According to HSE06, H(i)-C(O) in alpha-quartz silicon(IV) oxide (net spin 1 μB at charge 0 and 0 μB at charge -1) (remark: such energies were too low in their lab check) has a vertical emission energy for radiative electron capture at charge state 0 of 1.50 eV, a Franck-Condon photoionization energy for electron release from charge -1 of 3.85 eV, a photon energy of vertical emission on hole capture at charge -1, if radiative of 3.97 eV and a vertical absorption energy for exciting a valence band electron to the defect at charge 0 of 6.32 eV.